First-principles data

monoclinic ScBr$_{2}$I (C2/m, No. 12), sheet, 1 layer / optPBE-vdW / electron affinity 4.28 eV
fergusonite LuNbO4 (C2/c), (010) surface, 16.2 Å film / HISS+SOC / electron affinity 3.17 eV
TiVO$_{4}$, (110) film, about 14 Å thick ({112} on the underlying tetragonal axes), with S for the outermost O / DFT-r2SCAN / electron affinity 5.51 eV
monoclinic cobalt pyrophosphate (P2$_{1}$/c, No. 14), (010) facet, 14.5 Å film / DFT-HSE06 (remark: not the ground state) / electron affinity 3.27 eV
anti-K2NiF4-type K$_{4}$OBr$_{2}$, (100) facet, 7.7 Å film / DFT-r2SCAN / electron affinity 1.35 eV
tetragonal BeCdO$_{2}$ (I-42d, No. 122), (110) facet, 6.5 Å film / DFT-HSE06 / electron affinity 3.46 eV
trigonal InGaPSb (P3m1, No. 156), (11-20) facet, 6.3 Å film / DFT-PBEsol / electron affinity 4.69 eV
rhombohedral SrSnS$_{3}$ (R-3, No. 148), (11-20) facet, 6.8 Å film / MS0 / electron affinity 4.28 eV
Cs$_{4}$KH$_{5}$, (11-20) film, about 9 Å thick (on the ordered crystal's own axes), with Tl for the outermost Cs / PBEsol+D3(BJ) / electron affinity 1.91 eV
hexagonal lanthanum oxysulfide, (11-20) facet, 6.0 Å film / DFT (LDA) / electron affinity 2.03 eV
triclinic CsInBr$_{3}$ (P-1, No. 2), (010) facet, 22.5 Å film / HISS / electron affinity 2.65 eV
Hf4TiSSe9 (Cm), sheet, 2 layers / r²SCAN+rVV10 / electron affinity 5.40 eV
orthorhombic hafnium oxide (Pmn2$_{1}$, No. 31), (100) facet, 8.5 Å film / DFT-r2SCAN / electron affinity 1.93 eV; vs measured: HfO2 (phase not stated): electron affinity = 2.5 eV
monoclinic In$_{2}$MnZr$_{2}$S$_{6}$ (C2/m, No. 12), (010) facet, 16.3 Å film / DFT-r2SCAN (remark: not the ground state) / electron affinity 4.47 eV
SnS2, sheet / DFT (LDA) / electron affinity 5.44 eV
tetragonal LaBiO$_{2}$Te (I4mm, No. 107), (100) facet, 6.1 Å film / BEEF-vdW / electron affinity 4.45 eV
tetragonal tristrontium aluminate (I4/mmm, No. 139), (101) facet, 3.7 Å film / DFT-r2SCAN / electron affinity 1.84 eV
tetragonal Pb$_{2}$Sn$_{2}$SSe$_{3}$ (P4mm, No. 99), (110) facet, 11.9 Å film / DFT-PBEsol / electron affinity 3.58 eV
orthorhombic Ga$_{2}$Al$_{3}$As$_{4}$Sb (Imm2, No. 44), (010) facet, 6.1 Å film / DFT-r2SCAN / electron affinity 4.86 eV
rhombohedral GeBi$_{2}$S$_{4}$ (R-3m, No. 166), sheet, 2 layers / DFT-r2SCAN / electron affinity 5.06 eV
Sc2In2GaN5 (Immm), (010) surface, 9.1 Å film / BEEF-vdW / electron affinity 3.64 eV
tetragonal CsRbH$_{2}$Cl$_{4}$ (I422, No. 97), (100) facet, 3.6 Å film / DFT-HSE06 / electron affinity 1.38 eV
FeWO4Cl (P4/nmm), sheet, 1 layer / DFT-HSE06 (remark: not the ground state) / electron affinity 5.83 eV
Sr$_{2}$CaI$_{6}$, neutral missing iodine atom (VI) (next to 3 Sr) in a sheet, 45-atom cell / DFT-r2SCAN (remark: doubtful) / electron affinity 2.77 eV
Ca$_{2}$MnBr$_{6}$, tellurium dopant on a bromine site (TeBr) (next to 2 Ca and 1 Mn) in a sheet, 1 in 18 / DFT (LDA) / electron affinity 6.03 eV
YAl3O6 (C2/c), (100) surface, 9.6 Å film / DFT-r2SCAN / electron affinity 2.00 eV
orthorhombic Mg$_{2}$HgZn$_{2}$Te$_{5}$ (Imm2, No. 44), (100) facet, 8.9 Å film / DFT (LDA) / electron affinity 3.97 eV
tetragonal Sn$_{2}$SiGe$_{3}$ (I-4m2, No. 119), (100) facet, 6.3 Å film, hydrogen-capped / DFT-HSE06 (remark: doubtful: this k-mesh is coarse for a metal) / electron affinity 3.37 eV
HfSnGe2O8 (Imm2), (100) surface, 9.8 Å film / DFT (LDA) / electron affinity 6.30 eV
triclinic KGeTe$_{3}$ (P-1, No. 2), (001) facet, 19.6 Å film / DFT-PBEsol / electron affinity 3.38 eV
trigonal GaSF (P3m1, No. 156), sheet, 1 layer / TASK (remark: doubtful) / electron affinity 2.40 eV
orthorhombic AgInHfS$_{3}$ (Cmcm, No. 63), (110) facet, 7.0 Å film / DFT-PBEsol / electron affinity 4.26 eV